DFT results

According to r²SCAN, an O vacancy (charge +1; the missing O was bonded to 2 Ga and 1 Zn; nearest metals Ga at 1.8 Å, Ga at 1.9 Å, Zn at 2.1 Å, Ga at 3.2 Å and In at 3.5 Å) in amorphous InGaZnO_x (In/Ga/Zn molar ratio 10/1/1) (remark: not checked against measurements; a learned potential made the glass; it may ionize in a larger cell; this form is never the stable one in HSE06) has an In, Ga and H hyperfine-induced ESR width (SD of the full spectrum about its centre) of 46.4 mT, an rms width of the whole ESR spectrum from In, Ga and H hyperfine coupling with the dominant nucleus omitted of 37.2 mT and a participation ratio (PR) of the spin density as a fraction of a roughly 180-atom cell of 0.069. At the rev-vdW-DF2//r²SCAN+rVV10 level, the ligand transfer F* + HCl → Cl* + HF, which hands Cl to a top In atom (originally bonded to 6 F) on InF3(01-12) (1.17 nm² cell) (remark: not checked against measurements) shows a binding energy of the reactant on the surface before reaction (negative if bound) of -0.30 eV, a ΔEr from isolated reactants to desorbed products of -0.35 eV, a ΔE_rxn (separated reactants → adsorbed products, before desorption) of -0.96 eV and an E_des of the gaseous product of 0.62 eV. At the PBEsol ΔSCF on r²SCAN+rVV10 geometries level, a W atom (bonded to 5 Cl, and to Ni of the surface) of intact adsorbed WCl5 on pristine NiAl(110) (adsorbed at a surface density of 1.08 × 10¹⁴ per cm²) (remark: not checked against measurements; about the mean of a spin-split line; less sure for a transition metal in a compound) shows a XPS chemical shift of W 4f7/2 vs. W bonded to 6 F in WF6(g) (adsorbate-free surface work function added) of -8.41 eV. At the HISS level, an O vacancy near the interface of Al2O3 on Al0.25Ga0.75N(0001) (3.6 Å into the amorphous Al2O3 from interface 1, the Ga face, (0001), of Al0.25Ga0.75N against Al2O3, at a site bonded to 3 Al, Fermi level at the VBM of Al0.25Ga0.75N, against O2 molecules) (remark: one site in one model; includes a wider rearrangement of the stack; not converged with the cell's size; not checked against measurements) shows a formation energy, charge state +1 of 3.04 eV. According to r²SCAN+rVV10, a shorted capacitor of polar (Pca21) Hf0.5Zr0.5O2 (001) between W(110) electrodes (8 cation planes thick, ordered alloy, bcc W strained to fit the film, abrupt single-domain model, polarization counted from cubic fluorite, with 1/2 O removed and 1/2 N added for each outermost cation at its top interface, polarized away from the top interface) (remark: not checked against measurements) has an internal electric field along the film normal (positive along the polarization) of 1.4 MV/cm. At the optB88-vdW//rev-vdW-DF2 level, Si2H6(a) → SiH3SiH2(a) + H(a) on the Rh(111) surface with a preadsorbed chlorine density of 6.0 atoms/nm² (lateral cell area: 1.01 nm²) (remark: the same calculation in rev-vdW-DF2 missed its lab check on clean surfaces' barriers; it may split as it lands; the saddle has no imaginary mode on a rigid slab; the saddle is mainly another motion than the bond's breaking) shows an activation energy (Ea) relative to the adsorbed reactant state of 0.02 eV. At the HSE06 ΔSCF on r²SCAN+rVV10 geometries level, a surface Ga atom (bonded to 4 O, and to C of the adsorbate; 0.9 Å below the adsorbate-free surface's top heavy atom) beside intact adsorbed InCp on amorphous InGaZnO4 with a surface OH density of 6.9 nm⁻² (adsorbed at a surface density of 0.86 × 10¹⁴ per cm²) (remark: its lab check passed, but had no case like this; one small patch, and a learned potential made the glass; the surface is metastable, as it has a lower form; partly dissociated, with a bond stretched by over 18%; its calibration, in a metal, may not carry over) shows a binding energy Eb of the gallium 2p3/2 level with respect to the vacuum level of the surface without adsorbates (calibrated to one measured line) of 1121.92 eV. According to PBEsol on HSE06 geometries, nickel at an interstitial site (Ni_i) in 4H-SiC (P63mc) (4H polytype, charge +1, spin 1/2, about Cs symmetry, nucleus: Si with 4 C at 1.85 to 1.89 Å, 3.74 Å from the atom with the most spin) has a Voronoi atomic spin population ρ of 0.006 electrons.